Calculated properties

hexagonal cesium gold telluride (CsAu3Te2) (space group No. 194); DFT-HSE06; calculated band gap Eg 1.80 eV
BaMgSbF (space group P4/nmm); DFT-HSE06; calculated band gap Eg 1.76 eV
rhombohedral manganese hafnium oxide (MnHfO3) (space group No. 161); r2SCAN+U; calculated band gap Eg 3.70 eV
NaNbS2 (space group P63/mmc); HSEsol; calculated band gap Eg 1.07 eV
Sc4Hf3O12 (space group R3); DFT-HSE06; calculated band gap Eg 6.00 eV
orthorhombic BaSiO3 (space group No. 33); DFT-HSE06; calculated band gap Eg 6.37 eV
hexagonal copper sulfide (Cu4S5) (space group No. 194); DFT-PBE; calculated band gap Eg 0.00 eV
B32 LiAl; DFT-HSE06; calculated band gap Eg 0.00 eV [measured: band gap 0 eV (NaTl type, metallic, no gap)]